We ran MACE-MPA-0 (machine-learned potential) on FeRhO4 (space group Imm2, No. 44) and found that its shear modulus (Hill average) is 58.64 GPa, its Young's modulus (Hill average) is 157.6 GPa, its Poisson's ratio (Hill average) is 0.344, its longitudinal speed of sound in a polycrystal is 6.579 km/s, its transverse speed of sound in a polycrystal is 3.211 km/s and its elastic Debye temperature is 485.3 K.
When Pd3CoPtNi7 (space group Pmm2, No. 25) is calculated with EAM (force field), the shear modulus (Hill average) is 57.86 GPa, the Young's modulus (Hill average) is 155.7 GPa, the Poisson's ratio (Hill average) is 0.346, the longitudinal speed of sound in a polycrystal is 4.709 km/s, the transverse speed of sound in a polycrystal is 2.287 km/s and the elastic Debye temperature is 331.3 K.
When He (space group P6_3/mmc, No. 194) (at p = 1.5 GPa) is calculated with r2SCAN+D3(BJ), the shear modulus (Hill average) is 3.48 GPa, the Young's modulus (Hill average) is 8.88 GPa, the elastic constant C11 is 11.69 GPa, the elastic constant C12 is 5.12 GPa and the elastic constant C13 is 3.21 GPa.
We ran SevenNet-l3i5 (machine-learned potential) on ordered W0.5Mo0.5Ru (space group P4/mmm, No. 123) and found that its shear modulus (Hill average) is 67.01 GPa, its Young's modulus (Hill average) is 185.7 GPa, its elastic constant C11 is 407.8 GPa, its elastic constant C12 is 135.6 GPa, its elastic constant C13 is 254.3 GPa and its elastic constant C33 is 356.9 GPa.
When CaPdGa (space group P2_1/c, No. 14) is calculated with MACE-MPA-0 (machine-learned potential), the shear modulus (Hill average) is 21.78 GPa, the Young's modulus (Hill average) is 56.54 GPa, the Poisson's ratio (Hill average) is 0.298, the longitudinal speed of sound in a polycrystal is 3.683 km/s, the transverse speed of sound in a polycrystal is 1.976 km/s and the elastic Debye temperature is 236.4 K.
We ran DFT (PBEsol) on RbAlBiH (space group R3m) and found that its shear modulus (Hill average) is 14.68 GPa, its Young's modulus (Hill average) is 36.62 GPa, its elastic constant C11 is 54.37 GPa, its elastic constant C12 is 21.21 GPa and its elastic constant C13 is 8.77 GPa.
When CdSnS2 (space group Pmmm, No. 47) is calculated with PET-OMat-S (machine-learned potential), the shear modulus (Hill average) is 23.82 GPa, the Young's modulus (Hill average) is 63.23 GPa, the Poisson's ratio (Hill average) is 0.327, the longitudinal speed of sound in a polycrystal is 4.165 km/s, the transverse speed of sound in a polycrystal is 2.111 km/s and the elastic Debye temperature is 248.0 K.
When Ba3La3InO9 (space group R3, No. 146) is calculated with SevenNet-l3i5 (machine-learned potential), the shear modulus (Hill average) is 26.07 GPa, the Young's modulus (Hill average) is 71.24 GPa, the elastic constant C11 is 138.0 GPa, the elastic constant C12 is 71.36 GPa, the elastic constant C13 is 51.66 GPa and the elastic constant C33 is 173.8 GPa.
We ran PET-OMat-S (machine-learned potential) on HfZrTi2Pd4Cu4Ga4 (space group I-42m, No. 121) and found that its shear modulus (Hill average) is 21.27 GPa, its Young's modulus (Hill average) is 60.74 GPa, its elastic constant C11 is 149.8 GPa, its elastic constant C12 is 134.3 GPa, its elastic constant C13 is 137.7 GPa and its elastic constant C33 is 147.0 GPa.
We ran PET-OMAD-S (machine-learned potential) on Hf3NiO (space group Cmcm) and found that its shear modulus (Hill average) is 75.23 GPa, its Young's modulus (Hill average) is 195.2 GPa, its Poisson's ratio (Hill average) is 0.297, its longitudinal speed of sound in a polycrystal is 4.413 km/s, its transverse speed of sound in a polycrystal is 2.371 km/s and its elastic Debye temperature is 318.6 K.
We ran EAM (force field) on MoPtAu (space group Cmmm, No. 65) (with the lattice vectors of MoPdPt) and found that its shear modulus (Hill average) is 40.91 GPa, its Young's modulus (Hill average) is 115.5 GPa, its Poisson's ratio (Hill average) is 0.412, its longitudinal speed of sound in a polycrystal is 3.950 km/s, its transverse speed of sound in a polycrystal is 1.527 km/s and its elastic Debye temperature is 207.2 K.
We ran DFT (LDA) on SrWF6 (space group R-3m, No. 166) (remark: doubtful: the cell is unstable against strain in DFT) and found that its shear modulus (Hill average) is 22.33 GPa, its Young's modulus (Hill average) is 62.32 GPa, its elastic constant C11 is 140.7 GPa, its elastic constant C12 is 77.10 GPa, its elastic constant C13 is 67.94 GPa and its elastic constant C33 is 191.8 GPa.
When TiRh2Ga (space group Fm-3m, No. 225) is calculated with SevenNet-0 (machine-learned potential) (remark: doubtful: the cell is unstable against strain in DFT), the shear modulus (Hill average) is 26.08 GPa, the Young's modulus (Hill average) is 74.88 GPa, the elastic constant C11 is 202.8 GPa, the elastic constant C12 is 189.2 GPa, the elastic constant C44 is 58.22 GPa and the Poisson's ratio (Hill average) is 0.436.
When IrCo5Ni4 (space group P3m1, No. 156) is calculated with MACE-MPA-0 (machine-learned potential), the shear modulus (Hill average) is 93.84 GPa, the Young's modulus (Hill average) is 245.6 GPa, the elastic constant C11 is 375.4 GPa, the elastic constant C12 is 173.4 GPa, the elastic constant C13 is 118.0 GPa and the elastic constant C33 is 362.9 GPa.
We ran rigid-ion Morse (force field) on ScMg3AlO6 (space group R3m, No. 160) and found that its shear modulus (Hill average) is 50.83 GPa, its Young's modulus (Hill average) is 137.8 GPa, its elastic constant C11 is 230.3 GPa, its elastic constant C12 is 135.0 GPa, its elastic constant C13 is 109.2 GPa and its elastic constant C33 is 266.1 GPa.
When Y2SSe2 (space group R3m, No. 160) (with the lattice vectors of Bi2SSe2) is calculated with r2SCAN+D3(BJ), the shear modulus (Hill average) is 14.33 GPa, the Young's modulus (Hill average) is 36.08 GPa, the elastic constant C11 is 90.09 GPa, the elastic constant C12 is 24.40 GPa and the elastic constant C13 is 6.86 GPa.
When MgFePd6 (space group P4/mmm, No. 123) is calculated with EAM (force field), the shear modulus (Hill average) is 38.75 GPa, the Young's modulus (Hill average) is 107.4 GPa, the elastic constant C11 is 185.1 GPa, the elastic constant C12 is 147.9 GPa, the elastic constant C13 is 141.2 GPa and the elastic constant C33 is 186.1 GPa.
When NaLiCa2Br6 (space group R3) is calculated with PET-OMat-S (machine-learned potential), the shear modulus (Hill average) is 9.26 GPa, the Young's modulus (Hill average) is 24.20 GPa, the elastic constant C11 is 31.84 GPa, the elastic constant C12 is 15.48 GPa, the elastic constant C13 is 14.83 GPa and the elastic constant C33 is 33.34 GPa.
When Be2CuAlTe4 (space group I-42m, No. 121) is calculated with SevenNet-l3i5 (machine-learned potential), the shear modulus (Hill average) is 24.33 GPa, the Young's modulus (Hill average) is 62.15 GPa, the elastic constant C11 is 65.19 GPa, the elastic constant C12 is 36.64 GPa, the elastic constant C13 is 35.68 GPa and the elastic constant C33 is 72.25 GPa.
We ran EAM (force field) on Co4Cu3 (space group R-3m) and found that its shear modulus (Hill average) is 58.86 GPa, its Young's modulus (Hill average) is 155.4 GPa, its elastic constant C11 is 252.4 GPa, its elastic constant C12 is 106.4 GPa, its elastic constant C13 is 79.58 GPa and its elastic constant C33 is 263.1 GPa.
We ran PET-MAD-S 1.6 (machine-learned potential) on Sr3Hg2P4 (space group C2/m, No. 12) and found that its shear modulus (Hill average) is 28.48 GPa, its Young's modulus (Hill average) is 71.86 GPa, its Poisson's ratio (Hill average) is 0.262, its longitudinal speed of sound in a polycrystal is 3.873 km/s, its transverse speed of sound in a polycrystal is 2.201 km/s and its elastic Debye temperature is 250.0 K.
We ran SevenNet-0 (machine-learned potential) on ordered HgSe0.75S0.25 (space group P-43m, No. 215) and found that its shear modulus (Hill average) is 8.00 GPa, its Young's modulus (Hill average) is 22.61 GPa, its elastic constant C11 is 50.87 GPa, its elastic constant C12 is 39.29 GPa, its elastic constant C44 is 9.94 GPa and its Poisson's ratio (Hill average) is 0.413.
When Mg2Hg2S3Se (space group Cmm2, No. 35) is calculated with MACE-MPA-0 (machine-learned potential), the shear modulus (Hill average) is 16.23 GPa, the Young's modulus (Hill average) is 43.77 GPa, the Poisson's ratio (Hill average) is 0.349, the longitudinal speed of sound in a polycrystal is 3.750 km/s, the transverse speed of sound in a polycrystal is 1.807 km/s and the elastic Debye temperature is 203.9 K.
When Rb3KHg2Pb2 (space group Pm, No. 6) is calculated with DFT (r2SCAN), the shear modulus (Hill average) is 6.12 GPa, the Young's modulus (Hill average) is 15.80 GPa, the Poisson's ratio (Hill average) is 0.291, the longitudinal speed of sound in a polycrystal is 1.945 km/s and the transverse speed of sound in a polycrystal is 1.056 km/s.
We ran PET-OMat-S (machine-learned potential) on Hf5Al4 (space group P6_3/mcm, No. 193) and found that its shear modulus (Hill average) is 59.42 GPa, its Young's modulus (Hill average) is 150.7 GPa, its elastic constant C11 is 202.1 GPa, its elastic constant C12 is 78.97 GPa, its elastic constant C13 is 53.91 GPa and its elastic constant C33 is 199.9 GPa.
We ran Stillinger-Weber (force field) on Cd4Hg2S5Se (space group P3m1, No. 156) and found that its shear modulus (Hill average) is 33.19 GPa, its Young's modulus (Hill average) is 84.19 GPa, its elastic constant C11 is 107.7 GPa, its elastic constant C12 is 38.49 GPa, its elastic constant C13 is 35.17 GPa and its elastic constant C33 is 112.5 GPa.
When Ni5Cu7 (space group P3m1, No. 156) is calculated with EAM (force field), the shear modulus (Hill average) is 59.58 GPa, the Young's modulus (Hill average) is 158.3 GPa, the elastic constant C11 is 243.9 GPa, the elastic constant C12 is 127.6 GPa, the elastic constant C13 is 86.87 GPa and the elastic constant C33 is 293.9 GPa.
When wurtzite ZnPo is calculated with GAM, the shear modulus (Hill average) is 14.92 GPa, the Young's modulus (Hill average) is 38.02 GPa, the energy relative to the zinc blende structure is 9.60 meV/atom, the Poisson's ratio (Hill average) is 0.274, the longitudinal speed of sound in a polycrystal is 2.753 km/s and the transverse speed of sound in a polycrystal is 1.536 km/s.
When Rb4Ta3NbO12 (space group Im-3m) is calculated with SevenNet-0 (machine-learned potential), the shear modulus (Hill average) is 115.6 GPa, the Young's modulus (Hill average) is 286.1 GPa, the elastic constant C11 is 382.0 GPa, the elastic constant C12 is 81.37 GPa, the elastic constant C44 is 96.86 GPa and the Poisson's ratio (Hill average) is 0.237.
When B4PAsSb2 (space group Pmm2, No. 25) is calculated with PET-MAD-S 1.6 (machine-learned potential), the shear modulus (Hill average) is 105.9 GPa, the Young's modulus (Hill average) is 248.7 GPa, the Poisson's ratio (Hill average) is 0.174, the Vickers hardness (empirical estimate) is 15.99 GPa, the longitudinal speed of sound in a polycrystal is 7.076 km/s and the transverse speed of sound in a polycrystal is 4.445 km/s.
When La4AgS7 (space group C2/m, No. 12) is calculated with SevenNet-0 (machine-learned potential), the shear modulus (Hill average) is 16.76 GPa, the Young's modulus (Hill average) is 46.17 GPa, the Poisson's ratio (Hill average) is 0.378, the longitudinal speed of sound in a polycrystal is 4.176 km/s, the transverse speed of sound in a polycrystal is 1.851 km/s and the elastic Debye temperature is 212.4 K.
We ran DFT (r2SCAN) on KAlTe2 (space group P4_2/m, No. 84) and found that its shear modulus (Hill average) is 2.19 GPa, its Young's modulus (Hill average) is 5.91 GPa, its energy relative to the C2/c structure is 44.92 meV/atom, its Poisson's ratio (Hill average) is 0.347 and its longitudinal speed of sound in a polycrystal is 1.846 km/s.